## monoclinic ordered Na0.5Li1.5NpS3 (C2/m, No. 12)
DFT (r2SCAN) results
E_form: -1.68 eV atom⁻¹

## cubic TiRh2Zn (Fm-3m, No. 225)
DFT (r2SCAN) results
Ti 3d contribution to N(E_F) in states per eV per Ti atom: 0.18
Rh 4d contribution to N(E_F) in states per eV per Rh atom: 0.091
Zn 3d contribution to N(E_F) in states per eV per Zn atom: 0.003

## tetragonal MnHfSnO6 (P4_2nm, No. 102)
r2SCAN+U results
modulus of rigidity (G): 108 GPa
Young's modulus (Y): 280 GPa
Poisson's ratio ν: 0.29
mass density: 7.32 g/cm³
bulk modulus B: 218 GPa
universal anisotropy index (5G_V/G_R + K_V/K_R − 6): 1.5

## monoclinic RuSbO4 (P2/c, No. 13)
DFT (r2SCAN) results
valence-band separation E_v1 − E_v2 within the VBM spin channel: 0.28 eV

## tetragonal ordered InSb0.5As0.5 (I-42d, No. 122)
r2SCAN+rVV10 results
bulk modulus K: 52 GPa

## tetragonal EuCu9Sn4 (I4/mcm, No. 140)
DFT (r2SCAN) results
calculated bandgap energy: 0.00 eV

## rhombohedral Cu3ZnGe (R-3m, No. 166)
DFT (r2SCAN) results
modulus of rigidity (G): 50.1 GPa
Young's modulus (Y): 130 GPa
Poisson's ratio ν: 0.30
mass density: 7.86 g/cm³
bulk modulus B: 110 GPa
universal anisotropy index (5G_V/G_R + K_V/K_R − 6): 0.42

## Sc3PtAg2 (P4/mmm)
DFT (r2SCAN) results
average Sc Bader charge: 1.60 e
average Pt Bader charge: -1.94 e
average Ag Bader charge: -1.43 e